## an isolated pair of neutral Li atoms, lowest electronic state found, spin-unrestricted
scalar-relativistic LDA results
remark: unlike r2SCAN's
net number of unpaired spins (0.5 Å apart): 0.00
net number of unpaired spins (0.6 Å apart): 0.00
net number of unpaired spins (1.2 Å apart): 0.00
net number of unpaired spins (1.3 Å apart): 0.00